DFT results

surface reaction Si2Cl6(a) → SiCl2SiCl3(a) + Cl(a) on the Si termination of Mo3Si(110) in the presence of 8.9 preadsorbed Si atoms per nm², 1.35 nm² cell by r2SCAN+rVV10//rev-vdW-DF2 (remark: the same calculation in rev-vdW-DF2 missed its lab check on clean surfaces' barriers; the saddle is mainly another motion than the bond's breaking; it binds differently on the clean surface; the clean surface's value is doubtful) -> change in transition-state energy from the clean surface, with both energies relative to the gas 0.63 eV
elementary step CCCHCCC* → CCHCC* + C2* over the Al/Ir termination of IrAl(110) after deposition of 15.6 Al atoms per nm², 1.02 nm² cell by RPBE//rev-vdW-DF2 (remark: the barrier may be too high, as the path starts above the reactants' lowest state) -> change in transition-state energy from the clean surface, with both energies relative to the gas 0.59 eV
reaction Ru(C6H6)(tmm)* → Ru(cyclo[CCHCHCHCHCH])(tmm)* + H* on Ru(0001) precovered with 7.5 NH per nm², 1.59 nm² cell, tmm: trimethylenemethane by RPBE//rev-vdW-DF2 (remark: the layer has a lower arrangement that the search missed; the barrier may be too high, as the path starts above the reactants' lowest state) -> change in transition-state energy from the clean surface, with both energies relative to the gas 0.78 eV
dissociation HCHO* → HCO* + H* on the Mo(110) surface precovered with 1.1 toluene molecules per nm², 1.75 nm² cell by r2SCAN+rVV10//rev-vdW-DF2 (remark: the same calculation in rev-vdW-DF2 missed its lab check on clean surfaces' barriers; the clean surface's cell may differ in width) -> change in transition-state energy from the clean surface, with both energies relative to the gas -0.02 eV
NbBr5* + H* → NbBr4* + HBr* at the Si-terminated (10-12) facet of NbSi2 with 9.8 H per nm² already preadsorbed, 1.53 nm² cell by r2SCAN+rVV10//rev-vdW-DF2 (remark: the same calculation in rev-vdW-DF2 missed its lab check on clean surfaces' barriers; the barrier may be too high, as the path starts above the reactants' lowest state; the saddle has no imaginary mode on a rigid slab; the layer rearranges into a higher form than its reference, and a lower one may exist; the clean surface's value is doubtful) -> change in transition-state energy from the clean surface, with both energies relative to the gas 1.89 eV
reaction Ni(dmap)2* → Ni(dmap)* + dmap* on Al/Ni-terminated NiAl(110) precovered with 12.2 Al per nm², 1.64 nm² cell, dmap: 1-dimethylamino-2-propoxide by RPBE//rev-vdW-DF2 (remark: the clean surface was searched harder than the layer; the saddle is mainly another motion than the bond's breaking; DFT didn't follow the whole path; the clean surface's value is doubtful; further bonds break past the saddle; it binds differently on the clean surface) -> change in transition-state energy from the clean surface, with both energies relative to the gas -0.97 eV
Ni(CO)4* → Ni(CO)3* + CO* on N(CH3)2-precovered (2.6 nm⁻²) Ni/Si-terminated NiSi(111), 1.16 nm² cell by optB88-vdW//rev-vdW-DF2 (remark: the same calculation in rev-vdW-DF2 missed its lab check on clean surfaces' barriers; the layer rearranges into a higher form than its reference, and a lower one may exist; it binds differently on the clean surface; the clean surface's value is doubtful) -> change in transition-state energy from the clean surface, with both energies relative to the gas 0.75 eV
adsorbed (CH3)3CNH2 → adsorbed CH3C(CH2)(CH3)NH2 + adsorbed H on Ir(111) bearing 2.5 Me-amd ligands per nm², 1.61 nm² cell, Me-amd: N,N'-dimethylacetamidinate by optB88-vdW//rev-vdW-DF2 (remark: the same calculation in rev-vdW-DF2 missed its lab check on clean surfaces' barriers; the clean surface's cell may differ in width) -> change in transition-state energy from the clean surface, with both energies relative to the gas 0.61 eV
the reaction SiHCl3* → SiHCl2* + Cl* on Si-terminated TaSi2(10-12) precovered with 15.7 F per nm², 1.53 nm² cell by RPBE//rev-vdW-DF2 (remark: the layer has a lower arrangement that the search missed; the surface itself rearranges; counts from the reactant's rearranged layer; the top may be too high, as its layer is in a higher form than the reactant's; the search may have missed a lower arrangement of the layer; may include a further rebuilding of the surface; further bonds break past the saddle; it binds differently on the clean surface) -> change in transition-state energy from the clean surface, with both energies relative to the gas 2.83 eV
cleavage of SiHCl3* into SiHCl2* and Cl* on the (100) face of Co/Si-terminated CoSi predosed with 0.6 iPr-dad per square nanometre, 1.56 nm² cell, iPr-dad: 1,4-diisopropyl-1,4-diazabutadiene by r2SCAN+rVV10//rev-vdW-DF2 (remark: the same calculation in rev-vdW-DF2 missed its lab check on clean surfaces' barriers; the energy of spin polarization is rev-vdW-DF2's; the slab's lower magnetic state isn't used; the clean surface's value is doubtful; the clean surface's cell may differ in width) -> change in transition-state energy from the clean surface, with both energies relative to the gas -0.25 eV
reaction H2* + Cl* → HCl* + H* on Ru/Si-terminated CsCl-type RuSi(110) precovered with 8.2 Cl per nm², 0.97 nm² cell by RPBE//rev-vdW-DF2 (remark: the layer has a lower arrangement that the search missed; the surface itself rearranges; the layer rearranges into a higher form than its reference, and a lower one may exist; the search may have missed a lower arrangement of the layer; it binds differently on the clean surface) -> change in transition-state energy from the clean surface, with both energies relative to the gas 1.53 eV
Al(CH3)3* → Al(CH3)2* + CH3* on PF3-precovered (3.0 nm⁻²) Al/Rh-terminated RhAl(110), 1.01 nm² cell by r2SCAN+rVV10//rev-vdW-DF2 (remark: the same calculation in rev-vdW-DF2 missed its lab check on clean surfaces' barriers; the clean surface's value is doubtful) -> change in transition-state energy from the clean surface, with both energies relative to the gas 0.18 eV
the reaction TiF4* + Al* → TiF3* + AlF* on Al-terminated Al3Ti(110) precovered with 17.1 Al per nm², 1.4 nm² cell by RPBE//rev-vdW-DF2 (remark: a structure isn't fully relaxed; the surface itself rearranges; the clean surface's value is doubtful; the barrier may be too low, as DFT didn't follow the whole path; DFT didn't follow the whole path; it binds differently on the clean surface; the top lies below the separated reactants or products) -> change in transition-state energy from the clean surface, with both energies relative to the gas 0.89 eV
reaction Mo((CH3)3CN)2(N(CH3)2)2* → Mo(CH3C(CH2)(CH3)N)((CH3)3CN)(N(CH3)2)2* + H* on Si-terminated tetragonal MoSi2(112) precovered with 4.8 H per nm², 1.65 nm² cell by optB88-vdW//rev-vdW-DF2 (remark: the same calculation in rev-vdW-DF2 missed its lab check on clean surfaces' barriers; it binds differently on the clean surface) -> change in transition-state energy from the clean surface, with both energies relative to the gas 0.16 eV
reaction Ti(N(CH3)2)2Cl2* → Ti(N(CH3)2)Cl2* + N(CH3)2* on Si-terminated C54-TiSi2(111) precovered with 5.1 I per nm², 1.36 nm² cell by r2SCAN+rVV10//rev-vdW-DF2 (remark: the same calculation in rev-vdW-DF2 missed its lab check on clean surfaces' barriers; the surface itself rearranges; only an estimate, as no saddle converged; it binds differently on the clean surface) -> change in transition-state energy from the clean surface, with both energies relative to the gas 1.72 eV
reaction Rh(CH2CHCH2)(CO)2* → Rh(CH2CHCH2)(CO)* + CO* on Si-terminated MnP-type RhSi(011) (axes b < a < c) precovered with 3.8 N(CH3)2 per nm², 1.58 nm² cell by r2SCAN+rVV10//rev-vdW-DF2 (remark: the same calculation in rev-vdW-DF2 missed its lab check on clean surfaces' barriers; the clean surface's value is doubtful) -> change in transition-state energy from the clean surface, with both energies relative to the gas 0.97 eV